Simulation summary

first-order saddle point for OH⁻-induced cleavage of the In-N bond of InCl2(H2O)-NHIn(OH)2(H2O) (InN cluster), in water, 3 further explicit waters, etchant at 1 mol/L, hydrolysis; at this point: In-N breaks by ωB97M-V/SMD//B3LYP-D4 → In-N Wiberg bond order (bond to the leaving group) 0.09, intrinsic atomic orbital charge on the central In 1.29 e, intrinsic atomic orbital charge on the leaving N -1.03 e
bare, unpassivated (001) surface of the monoclinic polymorph of HfO2, surface Hf atom (bonded to 6 O and H; 1.0 Å below the adsorbate-free surface's top heavy atom) beside reacted SiH3(NiPr2) (split into C6H16NSi (on Hf and O) and H (on Hf)), adsorption density 0.95 nm⁻² by r²SCAN on r²SCAN+rVV10 geometries (remark: the surface is metastable, as it has a lower form; other products may be lower) → Bader charge of Hf (ground state) 2.58 e, Bader charge of Hf (with the core hole, counting its charge) 2.69 e
gas-phase reaction CoCp(CO) + Si(OOH)(OSiH3)3 → CoH(OOSi(OSiH3)3)Cp(CO), second reactant: a molecular model of a hydroperoxide; surface modeled: silica by ωB97X-D3(BJ) → activation entropy at 298 K and 1 bar (from separated reactants, singlet path) -233.1 J/(mol K), zero-point contribution to the activation enthalpy (from separated reactants, singlet path) -3.3 kJ/mol
AlH2(EtCp) adsorbed on Al-terminated NiAl(100) by RPBE//rev-vdW-DF2 (remark: the same calculation in rev-vdW-DF2 missed its lab check; an adsorbate's ring lies on the surface, and has nearly left its metal) → adsorption energy (negative if bound) -1.83 eV, formation energy (against Al(s), CH4(g) and H2(g)) 6.82 eV
non-crystalline In–Ga–Zn oxide with [In]:[Ga]:[Zn] = 2:1:3, O atom (bonded to 2 In and 1 Zn; 3.30 Å from the defect) at an O vacancy (charge +2; the missing O was bonded to 2 In and 2 Zn; nearest metals In at 2.4 Å, In at 2.4 Å, Zn at 2.6 Å, Zn at 3.4 Å and Zn at 3.5 Å) by HSE06 on r²SCAN geometries (remark: such values missed their lab check; a learned potential made the glass) → quadrupole coupling C_Q of ¹⁷O 5.46 MHz
gas-phase Mo(CH3)Cl4 + Al(CH3)3 ligand-exchange product complex before dissociation into Mo(CH3)2Cl3 and Al(CH3)2Cl, multiplicity: doublet by r²SCAN-D4//ωB97X-D3(BJ) (remark: not checked against measurements) → enthalpy at 298 K relative to the separated reactants -142.4 kJ/mol
dissociation of adsorbed Mo((CH3)3CN)2(N(CH3)2)2 into Mo((CH3)3CN)(N(CH3)2)2 and (CH3)3CN, both adsorbed, on molybdenum (110) precovered by 14.3 Zn atoms per square nanometre, lateral cell area: 1.75 nm² by rev-vdW-DF2 (remark: this method missed its lab check on clean surfaces' barriers) → activation barrier from the adsorbed reactant 2.11 eV, energy of the transition state relative to the gas-phase reactant 0.93 eV
wurtzite Al0.75Sc0.25N:Zr with 6.25% cation-site substitution and 2.08% of cation sites vacant for charge compensation, (0001) epitaxial film, -2% biaxial strain, alloy modeled by one Al32Sc12Zr3N48 SQS, polarization reversal of 48 formula units along the lowest path found without constraints by DFT (PBEsol) (remark: not checked against measurements) → switching barrier 67.0 meV per formula unit